Simulation summary

rVV10 gives triclinic C4H6Cl10Ge4 (P-1, #2) (+1% [010] uniaxial strain) an energy relative to the unstrained cell of 0.072 meV/atom and a uniaxial stress, positive in tension of 0.056 GPa.